[hybrid DFT (HSE06)] ZnO (zinc oxide), S incorporated on the O sublattice, charge +1, spin 1/2, about C1 symmetry, nucleus: S with 4 Zn at 2.26 to 2.28 Å, part of the defect and with the most spin (remark: this charge is never the stable one; not fully relaxed; probably depends on the cell's size; sensitive to the k-mesh; the isotropic part lacks core polarization): isotropic ³³S hyperfine constant = 4.82 MHz, anisotropic ³³S hyperfine parameter b (A∥ = a + 2b) = 31.7 MHz
[r2SCAN+rVV10 with spin–orbit coupling] zinc atom replacing selenium in a free-standing 2H-WSe2 monolayer (remark: such values missed their lab check): transition level ε(0/+1) measured from the VBM = -0.13 eV, transition level ε(0/+1) measured down from the CBM = 1.54 eV, position of the +1/0 defect transition level relative to E_vac = -5.22 eV, transition level ε(-1/0) measured from the VBM = 1.04 eV, transition level ε(-1/0) measured down from the CBM = 0.38 eV, position of the 0/-1 defect transition level relative to E_vac = -4.05 eV